olivine-type LiCoPO4 / r2SCAN+U / b-axis hole effective mass: 2.1 m_0 / hole effective mass along c: 4.1 m_0 / m*_h,a: 14 m_0
Au3 Mg1 Zn2 (Cmmm, No. 65) / r²SCAN / R(450 nm): 81 % / R(550 nm): 75 % / R(633 nm): 71 % / R(650 nm): 71 %
S1 Sc2 Zn1 (Cmcm, No. 63) / r²SCAN / lightness in the CIE L*a*b* color space: 75 / CIE a*: 4 / color parameter b*: 20 / C* (CIELAB color): 20
Ca1 Ni1 Si3 (Cmmm, No. 65) / r²SCAN / minimum Ni–Si interatomic distance: 2.26 angstrom / minimum Ca–Si interatomic distance: 3.00 angstrom
PdCu6Zn2 (C2/m) / r²SCAN / volume-specific absorption cross-section σ_abs/V of a small sphere in H₂O (400–700 nm): 29 μm²/μm³ / volume-specific absorption cross-section σ_abs/V of a small sphere in H₂O (700–1350 nm): 1.1 μm²/μm³
Rh1 Ru1 Sb1 Ti1 (I-4m2, No. 119) / r²SCAN / unscreened Drude plasma frequency ħω_p: 2.19 eV / lowest unscreened intraband plasma energy over electric-field directions: 1.54 eV / lowest plasmon energy ħω_pl: 21.83 eV / solar absorptance α_s (opaque): 45 % / daylight transmittance of a 10 nm film: 14 % / hyperbolic bandwidth: 0.00 eV
olivine-type LiScSiO4 / r²SCAN / electron DOS effective mass: 3.7 m_0 / effective density of states in the conduction band at 300 K: 1.8e+20 per cm³ / E_CB2 − E_CB1: 0.00 eV / hole effective mass m_h*: 3.6 m_0 / valence-band density-of-states effective mass: 11 m_0 / effective DOS N_v (T = 300 K): 9.5e+20 per cm³
Ba2 Ga1 Pt3 (Pmm2, No. 25) / r²SCAN / N(E_F) with SOC: 0.50 per eV per atom
B1 Mo1 Ni1 (P21/m, No. 11) / r²SCAN / R(450 nm): 55 % / R(550 nm): 58 % / R(633 nm): 58 % / R(650 nm): 58 %
Fe1 Mo1 Ta2 (Fm-3m, No. 225) / r²SCAN / K_0: 220 GPa
Cu2 Hf1 Zn1 (Fm-3m, No. 225) / r²SCAN / N(E_F) with SOC: 0.32 per eV per atom / spin-orbit-corrected cohesive energy E_coh: 4.03 eV per atom
I1 K1 O3 (R3, No. 146) / HSE06 / calculated E_g (direct): 4.13 eV / calculated band gap with SOC: 3.90 eV / calculated minimum direct band gap with spin-orbit coupling: 3.90 eV; vs lab value: I1 K1 O3 (P1): optical gap 4.02 eV (single crystal, 298 K, optical absorption edge)